Simulation summary

Within r²SCAN, Ga1 Nd3 Ni1 Se7 (P63, No. 173) is found to have an electron density-of-states effective mass of 4.6 m_e, an effective conduction band density of states (300 K) of 2.5e+20 per cm³, an energy of the next same-spin conduction band above the lowest conduction band of 0.00 eV, an effective mass (holes) of 3.1 m_e, a m*_DOS,h of 3.8 m_e and an effective density of states for holes at T = 300 K of 1.9e+20 per cm³.
Cs2Rb3KH6 (C2/m) was studied in r2SCAN+rVV10, where its electron density-of-states effective mass equals 1.1 m_e, its effective conduction band density of states (300 K) equals 2.8e+19 per cm³, its E_CB2 − E_CB1 equals 0.33 eV, its effective mass (holes) equals 1.1 m_e, its m*_DOS,h equals 2.0 m_e and its effective density of states for holes at T = 300 K equals 7.2e+19 per cm³.
NaLaPo2 (R-3m) was studied in r2SCAN+rVV10, where its electron density-of-states effective mass equals 1.3 m_e, its effective conduction band density of states (300 K) equals 3.7e+19 per cm³, its E_CB2 − E_CB1 equals 0.86 eV, its effective mass (holes) equals 0.85 m_e, its m*_DOS,h equals 2.3 m_e and its effective density of states for holes at T = 300 K equals 8.8e+19 per cm³.
I6 Pa1 Ti1 (P-31m, No. 162) was studied in r2SCAN+U+rVV10, where its electron density-of-states effective mass equals 6.7 m_e, its effective conduction band density of states (300 K) equals 4.4e+20 per cm³, its energy of the next same-spin conduction band above the lowest conduction band equals 0.04 eV, its effective mass (holes) equals 9.4 m_e, its m*_DOS,h equals 10 m_e and its effective density of states for holes at T = 300 K equals 7.9e+20 per cm³.